Task: estimate the PET-OMAD-S+D3(BJ) (machine-learned potential) result for trigonal GaBP2 (space group P3m1, No. 156) (+3% (0001) biaxial strain).
Answer: energy relative to the unstrained cell 19.49 meV/atom and mean in-plane stress, positive in tension 6.577 GPa

Q: What does LDA give for Ag2GeSn (space group P4/mmm)?
A: The volume is 18.6 Å³ per atom.

Q: What does BEEF-vdW give for monoclinic NaLi2AgSr2S4 (space group Cm, No. 8)?
A: The volume is 22.8 Å³ per atom.

Q: What does HSE06 give for LaYCu2Al6 (space group Amm2)?
A: The density of states within about 0.2 eV of the Fermi level is 0.216 states/eV per atom.

Q: What does WC give for Pb4STe3 (space group R-3m)?
A: The calculated band gap is 0.56 eV.

Q: What does PET-OMat-S (machine-learned potential) give for orthorhombic Al2In2PAsSb2 (space group Fmm2, No. 42) (uniaxial strain ε = -1% along [100]) (remark: without LO-TO splitting)?
A: The top optical phonon is 356 cm⁻¹.

Q: What does HSE06 give for VWP2 (space group P-3m1)?
A: The volume is 13.5 Å³ per atom.

Task: estimate the r²SCAN result for Na3Bi2SbTe6 (space group C2/m).
Answer: highest zone-centre vibration of the computed cell 150.6 cm⁻¹ and energy of mixing from NaBiTe2 and NaSbTe2 in the R-3m structure 0.755 meV/atom

Task: estimate the r²SCAN result for SrBi2ZrO6 (space group R3) (at 8 GPa).
Answer: lowest optical phonon at the zone centre (negative if imaginary) 95.49 cm⁻¹, mean electronic relative permittivity 5.401, long-wavelength refractive index (mean over directions) 2.324 and birefringence (extraordinary less ordinary index) -0.098

Q: What does rSCAN give for Ti3Sn (space group Pm-3m) (-0.5% uniaxial strain along [111])?
A: The density of states within about 0.2 eV of the Fermi level is 1.234 states/eV per atom.

Task: estimate the GGA-PBEsol result for Mg2CdTeO6 (space group R3).
Answer: elastic Debye temperature 471.4 K

Q: What does SevenNet-0 (machine-learned potential) give for tetragonal AgZn2InSe4 (space group I-42m, No. 121) (at the lattice parameters of AgZn2InS4) (remark: without LO-TO splitting)?
A: The top optical phonon is 245 cm⁻¹.

Q: What does TM give for CaF2-type PtAl2?
A: The density of states within about 0.2 eV of the Fermi level is 0.396 states/eV per atom and the mean Fermi velocity is 9.882 10⁵ m/s.

Q: What does WC give for trigonal KGeAs (space group P3m1, No. 156)?
A: The calculated band gap is 0.25 eV.

Q: What does r²SCAN give for monoclinic Cs2AlVTe4 (space group C2, No. 5)?
A: The highest zone-centre vibration of the computed cell is 325.2 cm⁻¹, the largest spin moment on one atom is 2.036 μB and the energy of mixing from CsVTe2 and CsAlTe2 in the C2/c structure is 1.664 meV/atom.

Task: estimate the vdW-DF-cx result for cubic Rb2NaMgF6 (space group Fm-3m, No. 225).
Answer: shear modulus (Hill average) 21.75 GPa, Young's modulus (Hill average) 54.83 GPa, elastic constant C11 77.90 GPa, elastic constant C12 18.24 GPa, elastic constant C44 17.58 GPa and Poisson's ratio (Hill average) 0.260